Simulation summary

In2GaAl2As5 (space group I-4m2) by PBEsol => electron effective mass 0.04 m_e
Bi3AsTe6 (space group R3m) by LDA (remark: doubtful: the gap is so narrow that the bands may be inverted) => electron effective mass 0.10 m_e
Cs2Rb2AgAuP2 (space group C2), +2.4% shear strain between [010] and [100] by PBEsol => electron effective mass 0.43 m_e
NaSbTe2 (space group Amm2), P1 order with 50% unlike pairs by LDA => electron effective mass 0.15 m_e